Crystal & System & Method & Remark & Vertical distance above the highest heavy atom of the adsorbate-free surface [Å] \\
\hline
adsorbate-free β-Ga$_{2}$O$_{3}$(010) & F atom (in F4Mo; bonded to Mo; F-Mo 1.83 Å) of reacted MoF6 (split into F4Mo (on Ga and O) and 2 × F (on Ga)), surface coverage 0.73 nm⁻² & r²SCAN+rVV10 & the surface is metastable, as it has a lower form; other products may be lower & 3.2 \\
AlN(10-10) fully covered with Al-NH$_{2}$ and N-H groups (one NH$_{2}$ per top Al, one H per top N) & Mo atom (bonded to 2 O and 2 Cl, and to 2 N of the surface) of intact adsorbed MoO2Cl2, surface coverage 1.08 nm⁻² & r²SCAN+rVV10 & - & 1.6 \\
pristine copper (100) substrate & Cl atom (in Cl5Si2; bonded to Si, and to Cu of the surface; Cl-Si 2.09 Å, Cl-surface Cu 2.60 Å) of reacted Si2Cl6 (split into Cl5Si2 (on Cu) and Cl (on Cu)), surface coverage 0.99 nm⁻² & r²SCAN+rVV10 & other products may be lower & 2.6 \\
bare monoclinic HfO2(001) & C atom (bonded to 3 F and C; C-F 1.31 to 1.43 Å, C-C 1.54 Å) of intact adsorbed hexafluoroacetylacetone (enol), coverage 0.95 per nm² & r²SCAN+rVV10 & the surface is metastable, as it has a lower form; at best metastable, as a reacted form is lower; a bond of the surface opens & 1.9 \\
bare rutile SnO2(110) & N atom (in C9H17HfN2; bonded to 2 C and Hf; N-C 1.41 to 1.44 Å, N-Hf 2.12 Å) of reacted HfCp(NMe2)3 (split into C9H17HfN2 (on O) and C2H6N (on Sn)), coverage 0.78 per nm² & r²SCAN+rVV10 & other products may be lower & 2.1 \\
pristine NiSi(010) in the Pnma setting with b as the smallest lattice parameter & O atom (bonded to C; O-C 1.19 Å; one of 2 alike) of intact adsorbed dicobalt hexacarbonyl tert-butylacetylene, surface coverage 0.44 nm⁻² & r²SCAN+rVV10 & the thin slab distorts; the surface is metastable, as it has a lower form; partly dissociated, with a bond stretched by over 18%; a bond of the surface opens & 2.7 \\
hydroxyl-covered wurtzite-type ZnO(0001) bearing 5.6 bridge-bonded OH groups per square nanometer & N atom (in C8H24N4Ta; bonded to 2 C and Ta; N-C 1.44 to 1.46 Å, N-Ta 2.10 Å; one of 2 alike) of the adsorbed product of the step O-H* + Ta(NMe2)5 → O-Ta(NMe2)4* + HNMe2, surface coverage 0.92 nm⁻² & r²SCAN+rVV10 & the slab has an unscreened polarization field; the product may have lower forms & 3.1 \\
adsorbate-free hexagonal La$_{2}$O$_{3}$(0001) & C atom (in C4F3; bonded to C and F, and to O of the surface; C-C 1.34 Å, C-F 1.36 Å, C-surface O 1.26 Å) of reacted hexafluorobutadiene (split into 3 × F (on La) and C4F3 (on La and O)), surface coverage 0.83 nm⁻² & r²SCAN+rVV10 & other products may be lower & 2.1 \\
clean (101)-oriented anatase-type TiO$_{2}$ surface & C atom (bonded to N and 2 C; C-N 1.35 Å, C-C 1.40 to 1.41 Å) of intact adsorbed benzotriazole, surface coverage 0.86 nm⁻² & r²SCAN+rVV10 & - & 2.9 \\
Pt(111) with one fcc-bound O atom per four top-layer Pt atoms (2×2 periodicity) & O atom (in C9H9O3Ru; bonded to C; O-C 1.17 Å; one of 2 alike) of the adsorbed product of the step Ru(dmbd)(CO)3 → C9H9O3Ru* + H* (Ru(dmbd)(CO)3 dissociates at a C-H bond of one of the diene's methyls; dmbd = 2,3-dimethylbutadiene), surface coverage 0.94 nm⁻² & r²SCAN+rVV10 & the program warned about the relaxation's electronic state; the product may have lower forms & 1.7 \\
adsorbate-free β-Si$_{3}$N$_{4}$(0001) & N atom (bonded to 2 C and Sn; N-C 1.44 Å, N-Sn 2.04 Å) of intact adsorbed Sn(NMe2)4, surface coverage 0.67 nm⁻² & r²SCAN+rVV10 & the surface is metastable, as it has a lower form & 3.4 \\
bare GaN(10-10) surface & F atom (in F3S; bonded to S; F-S 1.67 Å) of reacted SF6 (split into F3S (on N), F (on N) and 2 × F (on Ga)), surface coverage 1.01 nm⁻² & r²SCAN+rVV10 & other products may be lower & 3.5 \\